First-principles data

Ga2PN (space group #115) by LAK → energy of mixing ΔE_mix (reference states: GaP and GaN, both in space group F-43m) 258.2 meV per atom